Computed values

PBEsol gives BaMgPt₂In (I4̄m2) a bulk modulus of 80 GPa.
PBEsol gives WMo₃N₄ (Cmm2) a bulk modulus of 384 GPa.
PET-OMAD-S (machine-learned potential) predicts that InGa₂P₂Bi (Cm) has a bulk modulus of 58 GPa.
PBEsol gives Cs₂CaCdBr₆ (Fm3̄m) a bulk modulus of 26 GPa.
EAM (force field) predicts that Pt₂AgCu₃ (P4/mmm) (remark: doubtful: it relaxed to a cell whose proportions differ from the given one's by over 8%) has a bulk modulus of 149 GPa.
PET-MAD-S 1.6 (machine-learned potential) gives TiTaRe₂Mo₄ (R3̄m) a bulk modulus of 197 GPa.
PET-OMAD-S (machine-learned potential) predicts that RbKAuSb (P2₁/m) has a bulk modulus of 17 GPa.
PBEsol predicts that ScSbSe (P4/nmm) has a bulk modulus of 62 GPa.